Simulation summary

Pt4Ag in C2/m; TM (remark: doubtful: it includes the strain energy of another functional's geometry); formation energy 0.0 eV/atom